(100) tetragonal ZrCuSiP surface in P4/nmm, #129, 7.1 Å thin film | r²SCAN | vacuum work function: 4.7 eV